Calculated properties

| compound | symmetry | case | theory | result |
|---|---|---|---|---|
| (100) Co$_2$GeSi surface | C2/m, #12 | thickness t = 5.8 Å | PBEsol | WF 4.50 eV |
| (100) monoclinic InGaO$_3$ surface | - | thickness t = 19.4 Å | HSE06@PBE | electron affinity (EA) 4.88 eV |
| TaWO4 | Cmmm | - | LDA | near-Fermi-level density of states (DOS, window half-width ≈ 0.2 eV) 0.438 states/eV per atom |
| (10$\bar{1}$0) WMoSi$_2$ surface | P$\bar{3}$m1, #164 | thickness t = 8.1 Å | PW91 | calculated band gap 0.00 eV |